First-principles data

We ran r2SCAN+rVV10 on one zirconium atom on a suspended hexagonal BN single layer containing a double vacancy (relaxed adsorption geometry) and found that its Bader charge on the Zr atom is 1.60 e, its Hirshfeld moment on Zr is 1.21 μB, its M<sub>tot</sub> is 2 μB, its shortest zirconium–nitrogen distance is 2.04 Å and its shortest zirconium–boron distance is 2.43 Å.

We ran r2SCAN+rVV10 on O-deficient monoclinic HfO<sub>2</sub> (P21/c) with 6.25% of O sites vacant and uncompensated (relaxed lattice, Hf<sub>32</sub>O<sub>60</sub> simulation cell) and found that its average effective coordination number of Hf is 6.3, its average first-shell bond length of Hf is 2.120 Å, its average effective coordination number of O is 3.4 and its average first-shell bond length of O is 2.122 Å.

We ran PBEsol ΔSCF on r2SCAN+rVV10 geometries on a surface Al atom (bonded to 3 O, and to N of the adsorbate; 0.3 Å above the adsorbate-free surface's top heavy atom; one of 3 alike) beside intact adsorbed W(NtBu)2(NMe2)2 on Al<sub>2</sub>O<sub>3</sub>(0001) (α phase, clean surface) (coverage 0.73 × 10¹⁴ cm⁻²) (remark: its lab check passed, but had no case like this) and found that its Al 2p3/2 core-level shift with respect to the substrate line is -0.41 eV.

We ran CCSD(T)//PBE0-D3(BJ) on the gas-phase reaction HfCp2(OMe)2 → HfCp2(OMe) + OMe (remark: not checked against measurements) and found that its bond dissociation enthalpy (BDE) at 298 K is 427.1 kJ/mol.

We ran rev-vdW-DF2 on the reaction SiHF<sub>3</sub>(a) → SiF<sub>3</sub>(a) + H(a) on δ-Ni<sub>2</sub>Si(100), Ni termination, b < a < c axis convention (remark: this method missed its lab check; it probably has a faster way to split) and found that its E<sub>a</sub> from the adsorbed reactant is 0.10 eV and its E<sub>TS</sub> − E(gas-phase reactant) is -0.94 eV.

We ran r²SCAN on BaNi<sub>2</sub>Al<sub>9</sub> (P6/mmm) (r²SCAN geometry) and found that its ρλ along the a axis at constant λ is 20.1 ×10⁻¹⁶ Ω m², its ρ₀λ product along c (constant mean free path approximation) is 16.2 ×10⁻¹⁶ Ω m² and its ρ·λ (constant-MFP model, with ρ taken as 3/Tr σ) is 18.6 ×10⁻¹⁶ Ω m².

When butylphosphonic acid adsorbed on pristine TiN(100) (slab cell with a surface area of 1.16 nm²) is calculated with rev-vdW-DF2//r2SCAN+rVV10 (remark: not checked against measurements; the adsorbed molecule has all but reacted), the adsorption energy for molecular (undissociated) adsorption, negative if favourable is -1.46 eV.

When H2O adsorbed on a full inhibitor layer of (dimethylamino)trimethylsilane (bound by SiMe3(NMe2) + H* → SiC3H9* + C2H7N; 2.5 per nm²) on a-HfO<sub>2</sub> with a surface OH coverage of 6.7 per nm² (slab cell with a surface area of 1.19 nm²) is calculated with transition-state theory on optB88-vdW//r2SCAN+rVV10 (remark: r2SCAN+rVV10 missed its lab check on layers' densities and losses; one patch of a glass that a learned potential made), the molecular desorption activation energy from the local Arrhenius slope at 250 °C is 0.84 eV, the decadic logarithm of the molecular desorption rate constant in s⁻¹ at 150 °C is 6.5, the decadic logarithm of the molecular desorption rate constant in s⁻¹ at 250 °C is 8.4, the decadic logarithm of the molecular desorption rate constant in s⁻¹ at 350 °C is 9.7 and the decadic logarithm of the molecular desorption rate constant in s⁻¹ at 450 °C is 10.6.

When B randomly substituted for Si in NiSi<sub>2</sub> (Fm-3m) (5.8 defects per 100 lattice sites, i.e. 9% of the Si sublattice) is calculated with r2SCAN on PBEsol geometries, the estimated relative weight of Ni states in the Fermi-level PDOS is 66 %, the estimated relative weight of Si states in the Fermi-level PDOS is 31 % and the estimated relative weight of B states in the Fermi-level PDOS is 3 %.

When an O atom (neighbours Ga at 1.90 Å (which has 4 O), Zn at 1.90 Å (4 O), In at 2.10 Å (6 O), In at 2.47 Å (6 O)) in a-In–Ga–Zn–O with cation ratio In:Ga:Zn = 1:2:1 (quenched, defect-free, sample ID 3, 1 eV broadening applied, energy calibrant: measured ZnO peak) is calculated with LAK with a full core hole on r2SCAN geometries (remark: not checked against measurements; a learned potential made the glass), the absolute height of the 1st of 2 peaks in the oxygen K-edge absorption spectrum is 1.15 Mb and the σ<sub>peak</sub> (O K-edge, 2nd of 2 peaks) is 0.94 Mb.

We ran B3LYP-D4/C-PCM on the third transition state in the aqueous cleavage of the Si-O bond of SiF3-OGe(OH)3 (a cluster model of SiGe's oxide) by HF (3 further explicit waters, etchant at 1 mol/L, associative path; at this point: H transfer) and found that its Si–O(leaving group) distance is 1.832 Å and its magnitude of the imaginary vibrational frequency is 489 1/cm.

When the aqueous equilibrium [Ge(OH)5]⁻ + HF ⇌ [GeF(OH)4]⁻ + H2O is calculated with LC-ωPBE-D3(BJ)/SMD//B3LYP-D4 with no outer waters (remark: not checked against measurements, and ωB97M-V/SMD's mean absolute error on binding constants is 8.1 log units), the decimal logarithm of the equilibrium constant K at 25 °C is 10.5.

We ran r2SCAN on HSE06 geometries on the V<sub>O</sub>-V<sub>Zn</sub> associate in InGaZnO<sub>4</sub> (P2/m) (Ga and Zn ordered in rows, charge +1, spin 1/2, on the O site with 2 Ga and 2 Zn at a mean 1.99 Å, about C1 symmetry, nucleus: In with 6 O at 2.12 to 2.23 Å, 2.22 Å from the atom with the most spin) (remark: the isotropic part lacks core polarization) and found that its ¹¹⁵In isotropic hyperfine constant is -213 MHz and its ¹¹⁵In anisotropic HF coupling A<sub>aniso</sub> (A∥ = A<sub>iso</sub> + 2A_aniso) is 1.89 MHz.

When the reaction RuCl2(CO)3* + H* → RuCl(CO)3* + HCl* on Ru/Si-terminated CsCl-type RuSi(110) is calculated with rev-vdW-DF2, the breaking Ru-Cl bond distance at the TS is 3.71 Å, the length of the forming Cl-H bond in the transition state is 1.53 Å, the modulus of the imaginary harmonic frequency of the transition structure on a rigid slab is 603 1/cm, the Q<sub>ads</sub>^TS (Bader, net) is -0.87 e and the ZPE correction to the forward barrier is -0.10 eV.

We ran ωB97M-V//r2SCAN+rVV10 with a CCSD(T) cluster correction on the reaction GeH2(g) + H* → GeH3* (insertion in a surface bond) at a surface Si atom on Si(110)-H surface (lateral cell area of 1.25 nm²) (remark: not checked against measurements) and found that its activation energy with respect to the adsorbed reactant is 0.23 eV, its TS energy vs. separated reactants is -0.46 eV and its barrier for the reverse reaction is 1.57 eV.

When the gas-phase dissociative electron attachment e⁻ + Mo(NtBu)H → MoH + NtBu⁻ is calculated with PBE0-D3(BJ)//ωB97X-D3(BJ) (remark: not checked against measurements), the thermodynamic energy threshold E<sub>thr</sub> at 0 K is 3.68 eV.

When an Al atom (in CH3AlCl; bonded to C and Cl, and to 2 Ge of the surface) of reacted AlMe2Cl (split into CH3AlCl (on Ge) and CH3 (on Ge)) on adsorbate-free Ge(100) with buckled Ge-Ge dimers in a p(2×2) arrangement (coverage 0.78 × 10¹⁴ cm⁻²) is calculated with PBEsol ΔSCF on r2SCAN+rVV10 geometries (remark: not checked against measurements; other products may be lower), the Al 2p3/2 core-level shift (CLS) referenced to Al coordinated by 2 C and Cl in the free AlMe2Cl molecule is -2.68 eV.

We ran GGA-PBEsol on GB diffusion of Zn in the Σ5 (210)[001] symmetric tilt GB of fcc Al (remark: the same calculation in r2SCAN missed its lab check) and found that its ΔE for moving the solute from its most stable bulk Al site to the segregation site (negative = downhill) is -0.19 eV.

We ran r2SCAN+rVV10 on Pca2_1 ZrO<sub>2</sub>:(Gd,Ge) with 6.25% Gd and 3.12% Ge on the cation sublattice and 1.56% charge-compensating V_O on the O sublattice (relaxed lattice parameters and positions (zero stress), one Zr<sub>29</sub>Gd<sub>2</sub>GeO<sub>63</sub> SQS, no configurational averaging) and found that its mean static dielectric constant at fixed strain is 27.3, its static dielectric tensor component ε<sub>11</sub> at fixed strain, with 1 along the long axis a is 21.8, its b-axis static k value at fixed strain is 28.0 and its κ along the polar axis c (static, fixed strain) is 32.2.

We ran PBE0-D3(BJ)//ωB97X-D3(BJ) on the gas-phase dissociative ionization e⁻ + HfCl2(OiPr) → HfCl2 + OiPr⁺ (rearranged) + 2 e⁻ (remark: not checked against measurements) and found that its thermodynamic energy threshold E<sub>thr</sub> at 0 K is 10.94 eV.

When Lu-doped rocksalt Al<sub>0.75</sub>Sc<sub>0.25</sub>N with 8.33% of the cation sites substituted (relaxed lattice parameters and positions (zero stress), one Al<sub>32</sub>Sc<sub>12</sub>Lu<sub>4</sub>N<sub>48</sub> SQS, no configurational averaging) is calculated with r2SCAN+rVV10, the average effective coordination number of N is 5.7 and the average first-shell bond length of N is 2.104 Å.

When an isolated pair of neutral Cl and Cu atoms (lowest electronic state found, classical scattering by the repulsive part of the potential, by centre-of-mass energy) is calculated with scalar-relativistic Hartree-Fock (remark: not checked against measurements), the σ<sub>MT</sub>(E = 100 eV) is 3.02 Å², the σ<sub>MT</sub>(E = 300 eV) is 1.80 Å², the σ<sub>MT</sub>(E = 1000 eV) is 0.963 Å² and the σ<sub>MT</sub>(E = 3000 eV) is 0.459 Å².

When an O atom (neighbours Zn at 1.98 Å (which has 5 O), In at 2.06 Å (5 O), In at 2.18 Å (5 O); 3.78 Å from the defect) at an O vacancy holding one H (charge -1; as H on metal; the missing O was bonded to 3 In; nearest metals In at 1.5 Å, In at 2.2 Å, Ga at 2.5 Å, In at 2.7 Å and In at 3.5 Å) in amorphous In-Ga-Zn oxide (In:Ga:Zn = 3:1:2) is calculated with r2SCAN ΔSCF (remark: not checked against measurements; a learned potential made the glass; it may ionize in a larger cell; metals trap two of the electrons, and in HSE06 such forms are almost never as stable as charge +1; includes a lasting rearrangement of the glass; without the cell's charged background, about 0.2 eV higher per unit of positive charge), the O 1s XPS binding energy shift vs. the mean over O atoms in the defect-free film is -0.89 eV.

We ran DD-RSH-CAM on the B<sub>S</sub> defect in 2H-MoS<sub>2</sub> (remark: may be too deep) and found that its (0/1-) CTL above the VBM is 0.14 eV and its (0/1-) CTL below the CBM is 1.33 eV.